Computed values

Calculations on In3Ga4P6As in R3m (-1.5% biaxial strain in the (0001) plane) with DFT (PBEsol) yield an energy difference ΔE with respect to the unstrained lattice of 5.127 meV atom⁻¹ and a ⟨σ∥⟩ (tension positive) of -2.466 GPa. With MACE-MPA-0 (machine-learned potential), we obtain for MgZn₄S₃Te₂ in #160 a bulk modulus K of 45 GPa. Calculations on Li2RbPSe3S in Cm with DFT (r2SCAN) yield an atomic volume of 25.1 A^3/atom. With HSE06+D3(BJ), we obtain for HfNb₂Se₆ in #162 a lowest optical phonon frequency at Γ (imaginary shown as negative) of 91.54 1/cm.